Relaxed structures from a DFT study of As on Si's site next to Cl on C's site in SiC (P63mc); 4H polytype, on the hexagonal site of C and the hexagonal site of Si

They can include metastable forms, forms that only their symmetry keeps from distorting, and reference structures, such as a clean host or a free molecule. Many lattices were held, and may come from another functional. Learned potentials proposed many of the starting structures, and made any amorphous part.

A supercell with the defect (1 As, 79 C, 1 Cl and 79 Si atoms, charge +1, net moment 1 μB), relaxed in HSE06:
160
Lattice="-6.1558 10.6622 0 7.6948 -2.6655 -10.0772 -12.3116 -5.3311 0" pbc="T T T"
Si -0.012 -5.321 -10.064
Si 1.545 -2.639 -10.062
Si 4.619 -2.632 -10.064
Si -6.188 -0.038 -10.075
Si -3.075 -0.02 -10.061
Si 0.027 -0.027 -10.069
Si -7.74 2.654 -10.074
Si 1.578 2.658 -10.069
Si 0.013 5.341 -10.06
Si -4.877 2.509 -9.962
Si -1.273 2.508 -9.956
Si -3.077 5.874 -9.872
C -6.156 -5.326 -8.196
C -3.076 -5.333 -8.197
C -7.701 -2.664 -8.203
C -4.616 -2.662 -8.197
C -1.533 -2.661 -8.204
C 1.529 -2.652 -8.173
C 4.632 -2.654 -8.178
C -9.236 -0.002 -8.188
C -6.166 -0.005 -8.191
C -3.073 -0.001 -8.188
C 0.005 0.001 -8.182
C 3.075 0.002 -8.194
C -10.774 2.659 -8.202
C -7.703 2.658 -8.191
C -4.636 2.651 -8.156
C -1.52 2.655 -8.151
C 1.545 2.665 -8.181
C -6.153 5.334 -8.189
C 0.001 5.332 -8.18
C -3.074 5.332 -8.123
Si -4.62 -6.23 -7.579
Si -6.165 -3.548 -7.578
Si -3.069 -3.549 -7.58
Si -0.003 -3.545 -7.554
Si -7.704 -0.897 -7.556
Si -4.622 -0.886 -7.567
Si -1.533 -0.895 -7.556
Si 4.615 -0.884 -7.566
Si -9.244 1.774 -7.557
Si 3.083 1.774 -7.557
Si -7.694 4.438 -7.568
Si 0.002 7.117 -7.552
Si 1.539 -0.885 -7.546
Si -6.19 1.756 -7.526
Si -3.077 1.76 -7.544
Si 0.03 1.761 -7.522
Si -4.627 4.448 -7.544
Si -1.528 4.449 -7.538
Si 1.542 4.442 -7.55
Si -3.075 7.143 -7.544
C -7.715 -6.224 -5.686
C -9.239 -3.555 -5.662
C -6.183 -3.537 -5.697
C -3.054 -3.539 -5.7
C -10.774 -0.89 -5.658
C -7.701 -0.888 -5.662
C -4.622 -0.867 -5.69
C -1.54 -0.886 -5.662
C 1.533 -0.885 -5.655
C -12.316 1.774 -5.658
C -9.238 1.773 -5.661
C -6.164 1.773 -5.651
C -3.079 1.781 -5.662
C -10.776 4.412 -5.697
C -7.681 4.43 -5.689
C -4.619 4.441 -5.661
C -1.537 4.442 -5.655
C -6.155 7.107 -5.661
C 0.002 1.775 -5.644
C -3.082 7.117 -5.65
Si -6.165 -5.333 -5.102
Si -7.702 -2.665 -5.05
Si -4.618 -2.655 -5.102
Si -1.536 -2.664 -5.051
Si -9.23 5.328 -5.103
Si -10.77 -2.664 -5.033
Si -12.31 0.001 -5.035
Si -9.234 0 -5.037
Si -6.158 -0.004 -5.042
Si -3.081 0.001 -5.045
Si -0.003 -0.002 -5.031
Si 3.075 0 -5.044
Si -10.776 2.662 -5.048
Si -7.7 2.668 -5.043
Si -4.62 2.668 -5.039
Si -1.539 2.668 -5.033
Si -6.159 5.33 -5.046
Si -3.079 5.337 -5.042
Si -4.619 8 -5.036
Si -1.543 8.002 -5.044
As -10.775 6.223 -3.333
C -4.616 -2.533 -3.181
C -6.158 0.007 -3.152
C -3.074 0.013 -3.155
C -7.689 2.661 -3.15
C -4.617 2.668 -3.155
C -12.425 5.265 -3.176
C -9.123 5.268 -3.181
C -6.145 5.329 -3.152
C -3.078 5.329 -3.153
C -9.248 -5.334 -3.15
C -10.772 -2.666 -3.146
C -7.693 -2.67 -3.148
C -12.309 0.002 -3.148
C -9.232 0 -3.147
C -0.008 -0.002 -3.146
C -13.859 2.658 -3.15
C -10.772 2.671 -3.141
C -1.537 2.671 -3.149
C -7.699 7.993 -3.149
C -4.623 7.996 -3.148
Si -10.783 -4.443 -2.524
Si -7.727 -4.443 -2.521
Si -12.31 -1.774 -2.521
Si -9.235 -1.776 -2.52
Si -6.173 -1.752 -2.518
Si -3.059 -1.75 -2.519
Si -13.853 0.882 -2.528
Si -10.77 0.886 -2.52
Si -7.691 0.89 -2.523
Si -4.617 0.896 -2.525
Si -1.538 0.899 -2.52
Si -12.328 3.527 -2.52
Si -9.218 3.529 -2.519
Si -15.396 3.552 -2.525
Si -6.151 3.554 -2.524
Si -3.077 3.555 -2.524
Si -7.664 6.222 -2.521
Si -4.61 6.22 -2.527
Si -6.156 8.885 -2.519
C -10.785 -4.441 -0.629
C -12.308 -1.772 -0.627
C -9.234 -1.779 -0.625
C -6.2 -1.754 -0.633
C -13.852 0.876 -0.632
C -10.768 0.889 -0.625
C -7.692 0.893 -0.628
C -4.616 0.905 -0.634
C -1.533 0.904 -0.627
C -12.322 3.521 -0.616
C -9.224 3.527 -0.617
C -15.394 3.55 -0.627
C -6.152 3.557 -0.625
C -3.076 3.555 -0.629
C -13.875 6.22 -0.616
Cl -10.769 6.22 -0.573
C -7.669 6.224 -0.616
C -4.608 6.222 -0.63
C -9.186 8.911 -0.632
C -6.155 8.882 -0.625
Si -13.848 -2.658 -0.006
Si -10.777 -2.664 -0.005
Si -12.309 -0.003 -0.005
Si -9.227 0 -0.006
Si -0.011 -0.001 -0.007
Si -4.612 2.67 -0.005
Si -3.079 5.324 -0.008
Si -4.623 7.993 0
